First-principles data

Be2Cd2STe3 (space group Pmm2) (at the lattice parameters of Be2Hg2STe3) was studied in HISS, where its lowest optical phonon at the zone centre (negative if imaginary) equals 32.95 cm⁻¹.